DFT results

r2SCAN-L predicts that the Ca-Ni-Al-Ga compound CaNi2AlGa [F222] (remark: doubtful: it includes the strain energy of another functional's geometry) has an energy of mixing ΔE_mix (reference states: CaNi2Ga2 and CaNi2Al2, both in space group I4/mmm) of 3.193 meV per atom.